Simulation summary

Na2HgGeTe4 (space group I-4), (112) surface by r²SCAN => surface energy γ 0.2 J m⁻²
(1 0 -1) AlB2BiO6 surface (space group No. 5) by r²SCAN => surface energy γ 0.9 J m⁻²
Ag2Ga2S3Se (space group No. 5) by r²SCAN+rVV10 => a-axis lattice thermal conductivity at room temperature (r2SCAN, phonon BTE) 0.65 W/m·K, lattice contribution to the thermal conductivity along b at room temperature (Boltzmann transport, r2SCAN meta-GGA) 0.62 W/m·K, phonon thermal conductivity along the c axis at room temperature from r2SCAN Boltzmann transport calculations 0.69 W/m·K, mean free path above which phonons carry half of the heat at room temperature (Boltzmann transport, r²SCAN) 3.7 nm, average LTC at room temperature excluding isotope scattering, from r2SCAN Boltzmann transport calculations 0.65 W/m·K, Γ_4ph/Γ_total of heat-carrying phonons at room temperature (r2SCAN, BTE) 27.9 %
V5GaC2 (space group Immm) by r²SCAN => net magnetization 0.0 μB/atom